Computed values

We ran MS-B86bl on a (100) slab of Ru3Ir (space group Pmmn, #59) (thickness t = 8.5 Å) and found that its vacuum work function is 5.08 eV.

We ran PBEsol+SOC on the (11-20) surface of MnPtGe (space group P-6m2) (4.2 Å film) and found that its vacuum work function is 4.72 eV.

When a (110) slab of V3Au2 (space group I4/mmm, #139) (thickness t = 8.6 Å) is calculated with LDA, the vacuum work function is 4.67 eV.

When a (100) slab of Hf2RuSi2 (space group P4/mbm, #127) (thickness t = 9.4 Å) is calculated with TM, the vacuum work function is 4.17 eV.

When a (100) slab of LaZnAl (space group C2/m, #12) (thickness t = 7.6 Å) is calculated with r2SCAN, the vacuum work function is 4.06 eV.

We ran HSE06 on a thin film exposing the (010) face of PdNiSn (~9 Å thick, indexed on the ordered crystal's axes, outermost Pd replaced by Au) and found that its vacuum work function is 4.54 eV.

When the (110) surface of Ra2Sn (space group Fm-3m) (9.0 Å film) is calculated with r²SCAN+SOC (remark: doubtful), the vacuum work function is 2.66 eV.

We ran r²SCAN+D4 on a Cd dopant on a Ga site (next to 1 Ga and 3 Se) in a sheet of Ga3TeSeS (1 out of 18) (remark: doubtful: the k-mesh, or the interpolation on it, may be too coarse) and found that its vacuum work function is 5.42 eV.